Computed values

| formula | symmetry | functional | bulk modulus [GPa] |
|---|---|---|---|
| tetragonal LaY3O | P4/mmm | PBEsol | 63 |
| orthorhombic ScMoN3 | Ama2 | PET-MAD-S 1.6 (machine-learned potential) | 141 |
| orthorhombic ScNi4Ga | Cmmm | PBEsol | 170 |
| tetragonal Ti2IrPtGe2 | P-4m2 | PET-OMAD-S (machine-learned potential) | 151 |
| tetragonal SrCu2SiAs | I4mm | PBEsol | 88 |
| anti-Ruddlesden–Popper Ca4As2O | - | PET-OMAD-S (machine-learned potential) | 59 |
| hexagonal BaAuSn | P-6m2 | PBEsol | 42 |
| Zn3TeN4 | I-42m | HISS | 163 |
| MoAl | P4/nmm | PBEsol | 177 |
| orthorhombic Cs2CaI3Cl | Immm | PBEsol | 15 |
| tetragonal AlNbO4 | I41md | AM05 | 214 |
| tetragonal CaMgGa3 | I-4m2 | HSE06 | 53 |